crystal; symmetry; case; functional; minimum Ag–Ge interatomic distance in charge state +1 [Å]; minimum Ag–Ge interatomic distance in charge state -1 [Å]
Ge4SeS3; P-1; interstitial Ag, an ordered alloy; HSE06 hybrid DFT; 2.48; 2.48